First-principles data

PET-OMat-S (machine-learned potential) predicts that hexagonal Zn3SeTe2 (P6_3mc, no. 186) has a softest optical mode frequency at q = 0 (negative if unstable) of 24.84 cm⁻¹.